formula & space group & case & method & result \\
\hline
GaF$_3$ & R$\bar{3}$c, no. 167 & - & r²SCAN+U & rigidity modulus 51 GPa; Young modulus 109 GPa \\
telluronevskite (Bi$_3$TeSe$_2$) & P$\bar{3}$m1, no. 164 & - & HSE06 hybrid DFT & average volume per atom 32.7 Å³/atom \\
Mn3Co4Ga & I4/mmm & - & r2SCAN meta-GGA & crystal density 8.54 g/cm3; energy above the lowest-energy combination of other phases 46 meV per atom; atomisation energy per atom 4.09 eV per atom; density of states at the Fermi energy 0.62 per eV per atom \\
LiTl3Mo2O8 & P63mc & (11-20) surface & r2SCAN meta-GGA & E$_{surf}$ 0.28 J m-2 \\